r²SCAN predicts that Cd$_2$Ge$_2$AsP$_3$ [C2] has a square root of the 1D mean-square displacement of Cd at 0 K of 4.5 pm and a square root of the 1D mean-square displacement of Cd at 300 K of 11.6 pm.
r²SCAN predicts that the scandium tungsten oxide Sc$_2$WO$_6$ [P4$_2$/mnm] has a static k value of 34.2.